Simulation summary

monoclinic Ga5AlN6 in Cm (ε_biax = +2.4% in the (010) plane) was studied in GGA-PBEsol, where its unit-cell edge length a equals 10.75 Å, its b equals 3.129 Å, its c-axis lattice parameter equals 9.163 Å, its theoretical density equals 5.474 g/cm^3, its mean distance to the closest neighbouring atom equals 1.946 Å and its distance from aluminum to the closest atom in its first coordination shell equals 1.915 Å.